DFT results

| Crystal | Space group | Method | Remark | Formation energy [eV/atom] | measured |
|---|---|---|---|---|---|
| LiPdSn2 | Fm-3m | MACE-MPA-0 (machine-learned potential) | - | -0.39 | - |
| SnGePb3 | R3m, #160 | PET-OMat-S (machine-learned potential) | - | 0.23 | - |
| VFeP2S6 | C2, #5 | r2SCAN+rVV10 | doubtful: it includes the strain energy of another functional's geometry | -0.66 | - |
| PbBeS2 | I4/mcm, #140 | DFT-PBE | - | -0.56 | - |
| TaWS4 | P-6m2, #187 | DFT (LDA) | doubtful: it includes the strain energy of another functional's geometry | -1.12 | - |
| Sc3B5N8 | Imm2, #44 | PET-OMat-S (machine-learned potential) | doubtful: it includes the strain energy of another functional's geometry | -0.64 | - |
| palladium monosilicide | P63/mmc, #194 | PW91 | - | -0.35 | PdSi (Pnma): formation enthalpy -0.299 eV/atom (298 K) |
| VOF3 | P41 | PBE+D3(BJ) | - | -2.59 | - |
| NiAs-type titanium arsenide | P63/mmc, #194 | DFT-PBEsol | doubtful: it includes the strain energy of another functional's geometry | -0.96 | - |
| Cd3SSeTe | P3m1, #156 | DFT (r2SCAN) | - | -0.67 | - |
| Cu2AuCl3 | P-3m1, #164 | DFT (r2SCAN) | doubtful: it includes the strain energy of another functional's geometry | -0.27 | - |
| Mg3Au | P63/mmc, #194 | DFT-PBE | - | -0.40 | - |